DFT results

compound & symmetry & system & theory & remark & result \\
\hline
CrIr$_4$(001) slab & I4/m & 5.7 Å film & PBEsol & - & average DOS within approximately ±0.2 eV of the Fermi level 1.227 states/eV per atom; spin polarization around the Fermi energy 10.65 %; largest atomic spin magnetic moment 2.442 Bohr magnetons \\
ZrSnSe4 & - & sheet & rSCAN & doubtful & work function Φ 6.23 eV \\
YNiAl$_5$ & P4/mmm & - & PET-OMat-S (machine-learned potential) & - & Voigt–Reuss–Hill shear modulus 62.87 GPa; modulus of elasticity (Hill average) 152.2 GPa; elastic constant C$_{11}$ 182.9 GPa; elastic constant C$_{12}$ 26.66 GPa; elastic constant C$_{13}$ 46.97 GPa; elastic constant C$_{33}$ 181.8 GPa \\
delta′-Ti$_2$N & I4$_1$/amd & substitutional Cd impurity at the Ti site (Cd$_\text{Ti}$), 1 in 20 & HSE06 & - & substitutional energy 3.87 eV \\